Relaxed structures from a DFT study of Ti on Ge's site at the perfect screw dislocation in Ge (Fd-3m)

They can include metastable forms and reference structures, such as a clean host or a free molecule. Learned potentials proposed many of the starting structures, and made any amorphous part.

The defect in the dipole's cell (Ge575Ti, charge -2, net moment 1.9 μB), relaxed in r2SCAN:
576
Lattice="21.2816 -19.7002 2.0054 20.7081 19.7002 -2.014 0 0 16.0607" pbc="T T T"
Ge 30.168 10.245 -0.993
Ge 13.865 6.903 -0.655
Ge 13.869 9.362 -0.723
Ge 27.835 9.468 -0.743
Ge 16.187 10.205 -0.577
Ge 16.184 12.666 -0.553
Ge 25.486 13.589 -0.599
Ge 18.553 6.134 -0.475
Ge 25.523 6.189 -0.521
Ge 20.866 6.98 -0.456
Ge 20.857 9.44 -0.51
Ge 23.174 10.284 -0.549
Ge 23.166 12.745 -0.511
Ge 18.498 13.51 -0.476
Ge 25.537 3.732 -0.363
Ge 18.472 15.97 -0.354
Ge 23.23 2.89 -0.281
Ge 18.588 3.676 -0.321
Ge 20.78 16.821 -0.326
Ge 20.714 19.278 -0.085
Ge 27.874 -0.382 0.043
Ge 16.448 0.375 -0.022
Ge 23.285 0.433 -0.047
Ge 40.806 0.402 -0.027
Ge 14.192 -0.483 0.063
Ge 5.84 0.474 0.075
Ge 35.979 3.591 0.104
Ge 25.754 -3.662 0.422
Ge 14.118 -2.946 0.378
Ge 30.075 0.588 0.353
Ge 5.714 2.922 0.353
Ti 32.137 4.421 0.515
Ge 28.069 -2.811 0.573
Ge 8.045 3.67 0.609
Ge 11.825 -6.3 0.741
Ge 11.838 -3.879 0.663
Ge 8.048 6.15 0.721
Ge 30.457 -6.963 0.87
Ge 31.31 6.989 0.901
Ge 10.358 9.424 1.004
Ge 31.361 9.441 0.969
Ge 9.471 -6.993 1.089
Ge 10.362 6.956 1.082
Ge 32.77 -6.151 1.221
Ge 12.694 10.202 1.234
Ge 32.754 -3.666 1.315
Ge 28.958 6.263 1.303
Ge 26.674 10.288 1.311
Ge 7.067 -2.776 1.434
Ge 12.757 2.791 1.403
Ge 15.051 6.103 1.403
Ge 17.363 9.398 1.445
Ge 24.347 9.468 1.444
Ge 26.672 12.755 1.357
Ge 14.998 13.519 1.42
Ge 35.065 -2.852 1.533
Ge 28.884 3.834 1.459
Ge 17.371 6.938 1.504
Ge 24.351 7.008 1.492
Ge 19.679 10.242 1.494
Ge 19.668 12.701 1.524
Ge 21.982 13.545 1.519
Ge 4.752 -3.642 1.561
Ge 15.073 3.64 1.567
Ge 22.037 6.163 1.563
Ge 21.952 16.003 1.649
Ge 10.761 -0.572 1.673
Ge 19.761 2.852 1.723
Ge 26.629 2.916 1.689
Ge 22.065 3.703 1.713
Ge 34.918 -0.366 1.77
Ge 37.271 0.387 1.917
Ge 17.541 -0.458 2.047
Ge 24.372 -0.405 2.023
Ge 2.29 0.437 1.968
Ge 12.977 0.366 1.979
Ge 19.842 0.397 2
Ge 26.626 0.449 1.953
Ge 6.978 -0.341 2.105
Ge 20.046 -16.842 2.241
Ge 37.105 2.836 2.18
Ge 22.349 -15.988 2.276
Ge 22.233 -3.705 2.311
Ge 17.594 -2.917 2.28
Ge 22.322 -13.529 2.412
Ge 17.64 -12.779 2.44
Ge 19.952 -7.008 2.433
Ge 22.265 -6.162 2.449
Ge 15.287 -3.766 2.386
Ge 24.537 -2.851 2.361
Ge 4.546 3.74 2.368
Ge 15.321 -13.642 2.478
Ge 24.636 -12.686 2.496
Ge 17.645 -10.316 2.506
Ge 24.634 -10.226 2.535
Ge 19.962 -9.468 2.468
Ge 15.3 -6.224 2.519
Ge 26.954 -6.92 2.621
Ge 10.627 -2.898 2.61
Ge 12.998 -9.515 2.715
Ge 26.949 -9.379 2.679
Ge 12.986 -7.061 2.733
Ge 29.303 -3.645 2.708
Ge 9.207 3.01 2.739
Ge 29.29 -6.118 2.817
Ge 32.406 3.554 2.858
Ge 32.474 6.099 2.903
Ge 9.107 0.599 3.035
Ge 30.068 0.625 2.999
Ge 30.165 10.261 3.042
Ge 33.974 -7.041 3.225
Ge 8.296 -6.132 3.166
Ge 11.55 6.112 3.159
Ge 8.317 -3.658 3.282
Ge 11.554 3.643 3.313
Ge 13.864 9.401 3.295
Ge 27.829 9.486 3.311
Ge 31.613 -2.875 3.361
Ge 30.08 3.031 3.425
Ge 13.873 6.933 3.365
Ge 27.807 7.031 3.354
Ge 16.186 10.225 3.425
Ge 16.173 12.688 3.439
Ge 25.483 13.576 3.404
Ge 36.253 -3.707 3.537
Ge 18.547 6.124 3.538
Ge 25.495 6.199 3.513
Ge 20.854 9.432 3.502
Ge 23.171 10.275 3.465
Ge 23.165 12.735 3.5
Ge 18.492 13.522 3.532
Ge 3.548 -2.841 3.626
Ge 16.267 2.815 3.635
Ge 20.861 6.972 3.558
Ge 38.573 -2.896 3.662
Ge 18.579 3.664 3.693
Ge 25.491 3.742 3.681
Ge 18.465 15.983 3.651
Ge 20.774 16.828 3.684
Ge 23.203 2.887 3.763
Ge 38.513 -0.435 3.878
Ge 27.954 -0.345 3.91
Ge 40.821 0.406 3.948
Ge 20.696 19.284 3.944
Ge 3.386 -0.395 3.963
Ge 20.999 -0.43 4.041
Ge 16.309 0.366 4
Ge 23.28 0.43 4.02
Ge 33.938 0.404 3.987
Ge 13.992 -0.501 4.112
Ge 5.643 0.459 4.053
Ge 18.762 -16.031 4.233
Ge 23.525 -16.81 4.251
Ge 18.759 -3.742 4.305
Ge 21.063 -2.885 4.287
Ge 31.735 -0.553 4.327
Ge 18.816 -13.574 4.424
Ge 21.138 -12.73 4.426
Ge 18.782 -6.201 4.435
Ge 25.737 -3.647 4.434
Ge 14.116 -2.948 4.393
Ge 5.721 2.922 4.365
Ge 36.024 3.64 4.352
Ge 25.809 -13.503 4.506
Ge 21.134 -10.268 4.478
Ge 16.469 -9.512 4.535
Ge 23.454 -9.424 4.526
Ge 16.468 -7.049 4.513
Ge 23.448 -6.961 4.482
Ge 14.123 -12.837 4.572
Ge 25.767 -6.113 4.583
Ge 11.783 -3.696 4.639
Ge 28.05 -2.779 4.563
Ge 28.13 -12.686 4.684
Ge 14.154 -10.372 4.672
Ge 28.129 -10.228 4.701
Ge 11.78 -6.177 4.744
Ge 33.715 2.804 4.698
Ge 7.995 3.858 4.661
Ge 8.005 6.278 4.75
Ge 30.463 -6.982 4.891
Ge 31.304 6.965 4.95
Ge 30.457 -9.443 4.961
Ge 10.364 9.428 5.021
Ge 31.341 9.425 4.993
Ge 9.463 -6.973 5.114
Ge 10.36 6.969 5.09
Ge 32.818 -6.288 5.224
Ge 32.825 -3.866 5.3
Ge 28.993 6.148 5.314
Ge 12.693 10.211 5.279
Ge 26.651 10.321 5.335
Ge 7.077 -2.819 5.415
Ge 12.771 2.753 5.449
Ge 15.051 6.089 5.416
Ge 17.362 9.399 5.449
Ge 26.653 12.775 5.383
Ge 28.948 3.674 5.506
Ge 17.37 6.936 5.516
Ge 24.334 7.013 5.522
Ge 24.337 9.473 5.467
Ge 19.681 10.243 5.505
Ge 19.672 12.704 5.53
Ge 15.018 13.479 5.452
Ge 21.989 13.55 5.528
Ge 4.759 -3.664 5.561
Ge 35.106 -2.929 5.576
Ge 15.083 3.621 5.587
Ge 22.024 6.169 5.585
Ge 9.079 0.551 5.677
Ge 19.745 2.854 5.747
Ge 26.644 2.915 5.706
Ge 22.044 3.71 5.744
Ge 21.961 16.011 5.655
Ge 35.179 -0.465 5.884
Ge 26.816 0.466 5.938
Ge 17.534 -0.463 6.014
Ge 6.863 -0.389 5.968
Ge 24.502 -0.397 6.036
Ge 2.29 0.435 6.026
Ge 19.816 0.397 5.992
Ge 37.441 0.376 5.962
Ge 12.865 0.323 6.143
Ge 19.99 -16.839 6.204
Ge 22.316 -15.998 6.257
Ge 22.241 -3.696 6.33
Ge 17.584 -2.919 6.287
Ge 37.262 2.82 6.281
Ge 22.321 -13.538 6.419
Ge 15.281 -3.773 6.405
Ge 24.55 -2.844 6.387
Ge 4.538 3.74 6.362
Ge 17.64 -12.767 6.46
Ge 24.638 -12.694 6.508
Ge 17.644 -10.307 6.528
Ge 24.63 -10.236 6.547
Ge 19.962 -9.462 6.487
Ge 19.955 -7.003 6.453
Ge 15.297 -6.231 6.527
Ge 22.27 -6.156 6.466
Ge 15.315 -13.603 6.552
Ge 26.949 -6.951 6.628
Ge 9.209 2.878 6.604
Ge 12.972 -9.517 6.706
Ge 26.956 -9.418 6.686
Ge 12.976 -7.053 6.699
Ge 29.27 -3.66 6.689
Ge 29.273 -6.13 6.825
Ge 10.629 -3.024 6.771
Ge 32.5 3.63 6.843
Ge 32.517 6.105 6.863
Ge 31.725 -0.602 6.969
Ge 10.731 -0.614 7.057
Ge 30.167 10.251 7.062
Ge 8.277 -6.131 7.195
Ge 31.624 -3.018 7.232
Ge 11.529 6.104 7.167
Ge 33.975 -7.032 7.293
Ge 8.278 -3.66 7.332
Ge 11.514 3.632 7.295
Ge 27.823 7.035 7.321
Ge 13.871 9.359 7.305
Ge 27.829 9.484 7.296
Ge 13.866 6.901 7.374
Ge 16.191 10.196 7.443
Ge 25.482 13.594 7.436
Ge 30.179 2.892 7.486
Ge 25.513 6.193 7.52
Ge 20.853 9.444 7.522
Ge 23.17 10.289 7.486
Ge 16.193 12.651 7.46
Ge 23.162 12.75 7.521
Ge 18.504 13.503 7.548
Ge 36.288 -3.768 7.566
Ge 3.568 -2.843 7.628
Ge 18.549 6.139 7.558
Ge 20.863 6.983 7.582
Ge 38.59 -2.914 7.691
Ge 16.281 2.824 7.665
Ge 18.583 3.68 7.719
Ge 25.516 3.737 7.708
Ge 18.485 15.961 7.668
Ge 20.79 16.818 7.698
Ge 23.216 2.89 7.776
Ge 33.868 0.333 7.863
Ge 20.735 19.273 7.937
Ge 38.549 -0.461 7.95
Ge 3.527 -0.392 7.98
Ge 20.979 -0.426 8.032
Ge 16.448 0.376 8.011
Ge 23.279 0.431 7.991
Ge 40.83 0.4 7.992
Ge 14.192 -0.484 8.094
Ge 27.851 -0.387 8.063
Ge 5.843 0.475 8.098
Ge 23.511 -16.806 8.246
Ge 18.863 -16.026 8.277
Ge 18.754 -3.732 8.318
Ge 21.059 -2.881 8.299
Ge 18.833 -13.57 8.437
Ge 21.149 -12.725 8.435
Ge 14.118 -2.947 8.409
Ge 30.068 0.554 8.363
Ge 5.716 2.923 8.367
Ge 36.08 3.615 8.376
Ge 25.813 -13.503 8.524
Ge 21.141 -10.267 8.491
Ge 23.458 -9.423 8.539
Ge 16.463 -7.04 8.531
Ge 23.45 -6.964 8.497
Ge 18.777 -6.192 8.45
Ge 25.75 -3.664 8.45
Ge 14.141 -12.786 8.62
Ge 16.47 -9.5 8.555
Ge 25.77 -6.126 8.594
Ge 28.068 -2.816 8.601
Ge 8.047 3.668 8.63
Ge 28.126 -12.666 8.748
Ge 14.142 -10.318 8.694
Ge 28.127 -10.212 8.746
Ge 11.838 -3.881 8.692
Ge 33.77 2.747 8.68
Ge 8.048 6.147 8.749
Ge 11.824 -6.303 8.773
Ge 30.462 -6.972 8.9
Ge 30.463 -9.438 8.977
Ge 31.362 6.946 8.955
Ge 10.358 9.417 9.035
Ge 31.364 9.415 9.009
Ge 9.469 -6.988 9.127
Ge 10.362 6.951 9.111
Ge 32.778 -6.173 9.253
Ge 29.002 6.278 9.309
Ge 12.694 10.189 9.266
Ge 32.783 -3.696 9.354
Ge 12.753 2.791 9.435
Ge 15.048 6.104 9.436
Ge 26.673 10.291 9.352
Ge 26.67 12.76 9.392
Ge 7.063 -2.771 9.463
Ge 29.029 3.862 9.461
Ge 17.367 6.942 9.537
Ge 24.357 7.012 9.535
Ge 17.36 9.402 9.478
Ge 24.346 9.472 9.479
Ge 19.676 10.244 9.527
Ge 15.022 13.453 9.454
Ge 4.748 -3.638 9.593
Ge 35.127 -2.968 9.581
Ge 15.067 3.642 9.599
Ge 22.041 6.167 9.6
Ge 19.666 12.702 9.558
Ge 21.979 13.547 9.553
Ge 10.758 -0.57 9.7
Ge 26.736 2.923 9.7
Ge 21.949 16.005 9.684
Ge 35.033 -0.529 9.847
Ge 19.761 2.857 9.766
Ge 22.067 3.707 9.765
Ge 2.306 0.435 9.99
Ge 12.974 0.366 10.009
Ge 19.843 0.401 10.035
Ge 37.343 0.359 9.961
Ge 26.645 0.456 9.988
Ge 17.542 -0.456 10.08
Ge 24.384 -0.396 10.056
Ge 6.973 -0.337 10.134
Ge 20.075 -16.843 10.232
Ge 22.37 -15.985 10.277
Ge 22.238 -3.7 10.341
Ge 17.595 -2.914 10.312
Ge 37.354 2.815 10.267
Ge 22.331 -13.527 10.431
Ge 15.288 -3.762 10.418
Ge 24.543 -2.845 10.391
Ge 4.56 3.741 10.385
Ge 17.66 -12.772 10.477
Ge 24.642 -12.684 10.519
Ge 17.649 -10.311 10.543
Ge 19.966 -9.464 10.5
Ge 19.955 -7.004 10.464
Ge 22.269 -6.158 10.479
Ge 15.339 -13.617 10.568
Ge 24.637 -10.224 10.562
Ge 26.958 -6.92 10.649
Ge 15.301 -6.219 10.551
Ge 10.625 -2.896 10.638
Ge 26.953 -9.378 10.707
Ge 29.317 -3.648 10.73
Ge 12.986 -9.503 10.759
Ge 12.987 -7.052 10.767
Ge 29.296 -6.121 10.844
Ge 9.198 3.009 10.769
Ge 32.621 3.609 10.927
Ge 32.571 6.092 10.884
Ge 30.108 0.606 10.996
Ge 9.103 0.599 11.066
Ge 30.173 10.273 11.063
Ge 8.292 -6.121 11.197
Ge 11.546 6.11 11.191
Ge 33.979 -7.059 11.261
Ge 8.312 -3.649 11.312
Ge 11.547 3.641 11.345
Ge 13.862 9.397 11.331
Ge 27.848 9.474 11.337
Ge 31.633 -2.885 11.379
Ge 30.243 3.004 11.394
Ge 13.869 6.93 11.399
Ge 27.862 7.012 11.388
Ge 25.48 13.579 11.438
Ge 25.536 6.196 11.538
Ge 20.851 9.435 11.535
Ge 16.187 10.214 11.469
Ge 23.169 10.278 11.498
Ge 16.178 12.672 11.494
Ge 23.162 12.738 11.534
Ge 36.305 -3.802 11.574
Ge 18.544 6.129 11.571
Ge 20.86 6.976 11.59
Ge 18.493 13.513 11.572
Ge 38.601 -2.925 11.696
Ge 3.545 -2.838 11.659
Ge 16.261 2.817 11.667
Ge 18.57 3.668 11.726
Ge 25.58 3.739 11.708
Ge 18.469 15.972 11.698
Ge 20.774 16.825 11.726
Ge 23.263 2.895 11.789
Ge 38.567 -0.468 11.919
Ge 27.982 -0.339 11.937
Ge 3.383 -0.392 11.998
Ge 34.048 0.317 11.959
Ge 16.307 0.369 12.03
Ge 40.863 0.393 11.979
Ge 20.699 19.279 11.994
Ge 13.99 -0.498 12.142
Ge 21.012 -0.42 12.072
Ge 23.297 0.438 12.054
Ge 5.64 0.461 12.087
Ge 23.547 -16.81 12.259
Ge 18.933 -16.028 12.273
Ge 18.768 -3.732 12.335
Ge 21.073 -2.876 12.317
Ge 31.795 -0.557 12.308
Ge 36.235 3.631 12.321
Ge 18.863 -13.569 12.45
Ge 14.115 -2.943 12.422
Ge 5.711 2.924 12.399
Ge 25.812 -13.503 12.532
Ge 21.17 -12.718 12.451
Ge 21.15 -10.258 12.507
Ge 16.479 -7.034 12.544
Ge 23.457 -6.953 12.511
Ge 18.792 -6.19 12.466
Ge 25.75 -3.639 12.461
Ge 14.183 -12.793 12.634
Ge 16.486 -9.492 12.57
Ge 23.466 -9.415 12.555
Ge 25.775 -6.106 12.611
Ge 28.066 -2.776 12.584
Ge 28.131 -12.687 12.712
Ge 14.172 -10.337 12.71
Ge 28.129 -10.23 12.731
Ge 11.781 -3.687 12.668
Ge 34.025 2.685 12.714
Ge 7.988 3.858 12.693
Ge 11.779 -6.164 12.772
Ge 8.001 6.279 12.782
Ge 30.462 -6.987 12.92
Ge 31.373 6.979 12.935
Ge 30.456 -9.447 12.99
Ge 31.365 9.437 13
Ge 9.463 -6.963 13.14
Ge 10.356 6.969 13.122
Ge 10.361 9.429 13.053
Ge 32.815 -6.297 13.252
Ge 32.825 -3.879 13.329
Ge 29.074 6.134 13.344
Ge 12.689 10.213 13.313
Ge 7.074 -2.815 13.448
Ge 15.048 6.088 13.448
Ge 26.659 10.311 13.358
Ge 26.656 12.767 13.408
Ge 12.764 2.753 13.481
Ge 24.351 7.008 13.541
Ge 17.361 9.398 13.493
Ge 24.343 9.468 13.491
Ge 19.679 10.242 13.54
Ge 15.01 13.482 13.502
Ge 4.755 -3.661 13.595
Ge 35.138 -3.025 13.579
Ge 15.076 3.62 13.618
Ge 29.145 3.657 13.566
Ge 22.035 6.169 13.608
Ge 17.367 6.936 13.552
Ge 19.671 12.703 13.57
Ge 21.988 13.55 13.564
Ge 9.075 0.552 13.711
Ge 26.779 2.927 13.725
Ge 21.96 16.011 13.695
Ge 19.756 2.857 13.765
Ge 22.062 3.71 13.756
Ge 35.238 -0.602 13.85
Ge 17.537 -0.458 14.041
Ge 6.859 -0.386 14.002
Ge 19.82 0.401 14.018
Ge 37.46 0.361 13.966
Ge 26.853 0.475 13.975
Ge 24.529 -0.384 14.064
Ge 2.291 0.435 14.068
Ge 20.106 -16.85 14.243
Ge 12.862 0.324 14.174
Ge 22.393 -15.995 14.289
Ge 17.589 -2.912 14.316
Ge 37.412 2.823 14.269
Ge 15.286 -3.763 14.434
Ge 22.255 -3.685 14.359
Ge 24.567 -2.833 14.416
Ge 4.541 3.74 14.41
Ge 22.338 -13.536 14.451
Ge 17.696 -12.754 14.484
Ge 24.648 -12.69 14.539
Ge 19.98 -9.45 14.516
Ge 19.967 -6.991 14.482
Ge 22.282 -6.145 14.496
Ge 15.398 -13.606 14.571
Ge 17.668 -10.295 14.557
Ge 24.636 -10.232 14.578
Ge 15.305 -6.218 14.556
Ge 9.202 2.88 14.639
Ge 12.985 -9.483 14.732
Ge 26.959 -9.416 14.716
Ge 12.98 -7.029 14.725
Ge 26.95 -6.95 14.658
Ge 29.267 -3.659 14.716
Ge 32.62 6.015 14.746
Ge 10.628 -3.022 14.802
Ge 29.271 -6.127 14.852
Ge 31.706 -0.589 14.946
Ge 10.729 -0.613 15.091
Ge 8.277 -6.129 15.221
Ge 31.61 -2.999 15.243
Ge 11.527 6.106 15.199
Ge 33.969 -7.029 15.328
Ge 33.713 2.791 15.28
Ge 11.509 3.633 15.328
Ge 27.841 7.016 15.336
Ge 8.278 -3.659 15.361
Ge 36.271 -3.761 15.625
Ge 38.577 -2.912 15.73
Ge 3.566 -2.842 15.665
Ge 33.89 0.344 15.663
Ge 16.283 2.823 15.69
Ge 30.274 2.948 15.672
Ge 38.522 -0.457 15.984
Ge 3.523 -0.392 16.022
Ge 20.984 -0.422 16.057
Ge 23.518 -16.807 16.306
Ge 18.97 -16.024 16.285
Ge 18.762 -3.723 16.346
Ge 21.066 -2.875 16.327
Ge 18.857 -13.57 16.471
Ge 21.163 -12.719 16.469
Ge 21.149 -10.262 16.522
Ge 23.453 -6.961 16.528
Ge 18.788 -6.181 16.479
Ge 25.811 -13.502 16.561
Ge 14.181 -12.741 16.591
Ge 16.492 -9.476 16.579
Ge 23.463 -9.419 16.571
Ge 16.476 -7.023 16.558
Ge 25.771 -6.124 16.625
Ge 14.173 -10.288 16.7
Ge 28.124 -12.664 16.782
Ge 28.126 -10.209 16.778
Ge 30.461 -9.431 17.009
